DFT results

According to DFT-r2SCAN, Li2Pd3 in P6_3/mmc has a net spin moment of 0.00 μ_B/atom.
According to r2SCAN+U, BaLaMoTcO6 in Pc has a net spin moment of 0.00 μ_B/atom.
According to r2SCAN+rVV10, InGeSiP in Pmc2_1 has a net spin moment of 0.00 μ_B/atom.
At the r2SCAN+rVV10 level, Li3TaTe4 in P-43m shows a net spin moment of 0.00 μ_B/atom.
According to DFT-r2SCAN, Hg3CrO6 in P3121 has a net spin moment of 0.00 μ_B/atom.
At the r2SCAN+U+rVV10 level, FeSb2O(CO2)F11 in P1 shows a net spin moment of 0.00 μ_B/atom.
At the DFT-r2SCAN level, K2Hg in Cmcm shows a net spin moment of 0.00 μ_B/atom.
According to DFT-r2SCAN, Li5Ag4Sb3 in P31m has a net spin moment of 0.00 μ_B/atom.
According to DFT-HSE06, TeSeO4 in Pnma has a net spin moment of 0.00 μ_B/atom.
According to DFT-r2SCAN, AgCuGa2Se4 in I-4 has a net spin moment of 0.00 μ_B/atom.
At the DFT-HSE06 level, Sr3Ca2YAlSn5O18 in P2_1/m shows a net spin moment of 0.00 μ_B/atom.
According to DFT-r2SCAN, Hf3CoRh2Bi3 in Pnma has a net spin moment of 0.00 μ_B/atom.
At the DFT-PBEsol level, Zr4B6S in P6_3/mmc shows a net spin moment of 0.00 μ_B/atom.
According to DFT-r2SCAN, Li2Pd in P6/mmm has a net spin moment of 0.00 μ_B/atom.
At the DFT-r2SCAN level, CaNiAl4Ge2 in R-3m shows a net spin moment of 0.00 μ_B/atom.
According to r2SCAN+rVV10, K2PtCl6-type rubidium hexachlorotitanate has a net spin moment of 0.00 μ_B/atom.